Formula & Symmetry & Case & Theory & Remark & ΔE_f [eV atom⁻¹] \\
\hline
Al2Rh4FeMg & No. 123 & - & r2SCAN+rVV10 & - & -0.82 \\
AlCu2Au & No. 11 & - & r2SCAN & - & -0.20 \\
Mg2ScN & R-3m & - & r2SCAN+SOC & - & -0.38 \\
HfSeI2 & No. 160 & - & r2SCAN & - & -0.69 \\
RbMg4P3 & R-3m & - & r2SCAN & - & -0.78 \\
CrV2Si6 & No. 21 & - & r2SCAN & - & -0.37 \\
PtFe3Hf4 & No. 47 & ferromagnetic & rMS-RPBEl & doubtful: it includes the strain energy of another functional's geometry & -0.51 \\
AgSrBaP & No. 216 & - & PBEsol & - & -0.64 \\
Fr2ZnCdAs2 & P-6m2 & - & PBEsol+SOC & doubtful: it includes the strain energy of another functional's geometry & -0.32 \\
In2AlN2P & No. 156 & - & PBEsol & - & -0.23 \\
Ga4RhLa2Ge2 & No. 139 & - & BEEF-vdW & doubtful: it includes the strain energy of another functional's geometry & -0.64 \\
PtIrScCa & No. 38 & - & PBEsol & - & -0.62 \\
Al3PtTi2 & No. 65 & - & N12 & doubtful: it includes the strain energy of another functional's geometry & -0.65 \\
AgLa2As2O & No. 12 & - & SevenNet-0 (machine-learned potential) & doubtful: it relaxed to a cell whose proportions differ from the given one's by over 8% & -1.68 \\
Fe5Ge & No. 123 & - & AM05 & doubtful: it includes the strain energy of another functional's geometry & -0.01 \\
CsNa2TaTeSe3 & Cm & - & WC & - & -1.00 \\